Q: What does r2SCAN+D4 give for Ta3Nb2O11Cl2 (space group Amm2)?
A: The formation energy is -2.81 eV/atom.

Task: estimate the r²SCAN result for SmMgSi (space group Pnma).
Answer: formation energy -0.59 eV/atom

Task: estimate the r²SCAN result for Ba₅Bi₂Cl₂O₉ (space group P6₃/mmc).
Answer: formation energy -2.28 eV/atom

Task: estimate the r²SCAN result for K₃O₄Pt (space group C2/m).
Answer: formation energy -1.16 eV/atom

Task: estimate the r2SCAN+rVV10 result for AsGeO₆Sc (space group P312).
Answer: formation energy -2.31 eV/atom

Task: estimate the r2SCAN+rVV10 result for BiInO₆Te (space group P312).
Answer: formation energy -1.46 eV/atom

Task: estimate the r²SCAN result for Mo₃Ta₂W₄ (space group P3m1).
Answer: formation energy -0.12 eV/atom

Q: What does r²SCAN give for HfN₃Ta (space group Ibca)?
A: The formation energy is -1.58 eV/atom.

Q: What does r2SCAN+U+rVV10 give for Cu2Si3O7 (space group Cmc21)?
A: The formation energy is -2.37 eV/atom.

Task: estimate the r²SCAN result for C₃Hf₂Hg₂Zr₂ (space group P3̄m1).
Answer: formation energy -0.83 eV/atom

Q: What does r2SCAN+rVV10 give for ordered ZnGe₀.₅Si₀.₅As₂ (space group I4̄2m)?
A: The formation energy is -0.21 eV/atom.

Task: estimate the r²SCAN result for AlCd₂Pt₅Si₇ (space group Cmm2).
Answer: formation energy -0.50 eV/atom

Task: estimate the r2SCAN+rVV10 result for Ca₂Se₅Tb₂ (space group P3̄m1).
Answer: formation energy -2.22 eV/atom

Task: estimate the r²SCAN result for H₂O₂Zn₂ (space group Pmn2₁).
Answer: formation energy -1.03 eV/atom

Task: estimate the HSE06 result for Ca7Bi2TeI6 (space group P-31m).
Answer: formation energy -1.56 eV/atom

Task: estimate the r2SCAN+rVV10 result for B₆LiSi (space group Cmce).
Answer: formation energy -0.23 eV/atom